Simulation summary

r2SCAN-D4//ωB97X-D3(BJ) gives gaseous HfCl2(OMe) (name: dichloro(methoxo)hafnium) (remark: not checked against measurements) an ionization energy without geometry relaxation of 7.46 eV, an adiabatic ionization energy of 7.13 eV, a vertical electron affinity of 0.73 eV, an electron affinity (adiabatic) of 0.75 eV and a vertical photodetachment energy of the anion of 0.85 eV.

r2SCAN-D4//ωB97X-D3(BJ) gives gaseous TaF5(AsH3) (name: (arsine)pentafluorotantalum) (remark: not checked against measurements) an ionization energy without geometry relaxation of 11.37 eV, an adiabatic ionization energy (AIE) with the cation as a loose complex of fragments of 9.58 eV, a vertical electron affinity of 0.37 eV, an electron affinity (adiabatic) of 0.78 eV and a vertical photodetachment energy of the anion of 1.54 eV.

ωB97M-V//ωB97X-D3(BJ) gives gaseous OsO3F2 (name: difluorotrioxoosmium) (remark: not checked against measurements; the double hybrid and the other functionals disagree; spin-contaminated) an ionization energy without geometry relaxation of 13.27 eV.

B2GP-PLYP-D3(BJ)//ωB97X-D3(BJ) predicts that gaseous SnF2Cl (name: chlorodifluorotin) (remark: not checked against measurements) has an ionization energy without geometry relaxation of 10.54 eV, an adiabatic ionization energy of 9.54 eV, a vertical electron affinity of 3.46 eV, an electron affinity (adiabatic) of 4.17 eV and a vertical photodetachment energy of the anion of 4.63 eV.

B2GP-PLYP-D3(BJ)//ωB97X-D3(BJ) gives gaseous SiHFClI (name: chlorofluoroiodosilane) an ionization energy without geometry relaxation of 10.20 eV and an adiabatic ionization energy of 9.82 eV.

r2SCAN-D4//ωB97X-D3(BJ) gives gaseous BrCl (name: bromine monochloride) (remark: not checked against measurements) an ionization energy without geometry relaxation of 10.72 eV, an adiabatic ionization energy of 10.67 eV, a vertical electron affinity of 1.25 eV, an electron affinity (adiabatic) of 2.75 eV and a vertical photodetachment energy of the anion of 3.97 eV.

ωB97M-V//ωB97X-D3(BJ) predicts that gaseous SiMe3Cl (name: chlorotrimethylsilane) (remark: not checked against measurements) has an ionization energy without geometry relaxation of 10.55 eV and an adiabatic ionization energy of 9.77 eV.

ωB97M-V//ωB97X-D3(BJ) gives gaseous LaHCl2 (name: dichlorohydridolanthanum) (remark: not checked against measurements) an ionization energy without geometry relaxation of 9.61 eV, an adiabatic ionization energy of 8.80 eV, a vertical electron affinity of 1.06 eV, an electron affinity (adiabatic) of 1.15 eV and a vertical photodetachment energy of the anion of 1.26 eV.